When PtRuSc<sub>2</sub> (P4/mmm, no. 123) is calculated with PET-OMAD-S (machine-learned potential), the lowest zone-center optical phonon frequency (negative if imaginary) is 121.0 cm-1.
We ran DFT (r2SCAN) on 33R-SiC (R3m, no. 160) (-1.5% (0001) biaxial strain) and found that its lowest zone-center optical phonon frequency (negative if imaginary) is 85.89 cm-1, its one-third of the trace of the high-frequency dielectric tensor is 6.554, its orientationally averaged refractive index in the long-wavelength limit is 2.560 and its refractive index difference n<sub>e</sub> − n<sub>o</sub> is 0.065. In experiments on unstrained SiC (4H, P63mc), the refractive index is 2.64 (at 600 nm). In experiments on unstrained SiC (hexagonal (synthetic moissanite), P63mc), the size of the birefringence is 0.043 (single crystal, at 589 nm). In experiments on unstrained SiC (phase not stated), the electronic permittivity is 6.7 (table mostly at 300 K).
When Zn5S2SeTe2 (Cm) (-2% biaxial strain in the (001) plane) is calculated with DFT (PBEsol), the lowest zone-center optical phonon frequency (negative if imaginary) is 45.98 cm-1.
When Cu3Ga (I4/mmm) is calculated with DFT (PBEsol), the lowest zone-center optical phonon frequency (negative if imaginary) is 145.0 cm-1.
We ran DFT (r2SCAN) on delafossite ScCuO2 (R-3m) (+0.5% biaxial strain in the (11-20) plane) and found that its lowest zone-center optical phonon frequency (negative if imaginary) is 138.5 cm-1.
When Ge<sub>2</sub>As<sub>2</sub>O (Cmc2<sub>1</sub>, no. 36) is calculated with SevenNet-l3i5 (machine-learned potential), the lowest zone-center optical phonon frequency (negative if imaginary) is 46.37 cm-1.
We ran LDA+SOC on AlCdRhIr (F-43m, no. 216) and found that its lowest zone-center optical phonon frequency (negative if imaginary) is 158.1 cm-1.
We ran rVV10 on SiBiSe<sub>3</sub> (P-31m, no. 162) (using the SiBiTe<sub>3</sub> cell parameters) and found that its lowest zone-center optical phonon frequency (negative if imaginary) is 29.22 cm-1.